According to r2SCAN, magnesium at the Σ9 (221)[1-10] symmetric tilt grain boundary in bcc molybdenum (substituting on the most open Mo site, one solute atom per 0.89 nm²) (remark: this method missed its lab check) has a ΔE_seg (bulk Mo substitutional reference, negative = exothermic segregation) of -0.93 eV.